Calculated properties

* double perovskite Cs2NaScCl6 (space group Fm-3m): r²SCAN+rVV10 ΔH_f -2.48 eV per atom
* rock-salt AmO: GGA-PBEsol f-electron excitation energy to the unoccupied bands in the Hubbard-I approximation 3.7 eV